Computed values

Y2Ti4In3C3 (C2/c, #15) by r2SCAN → electrons per atom (filled shells, C 2p) 3.4, band centre from the Fermi level (filled shells, C 2p) -3.00 eV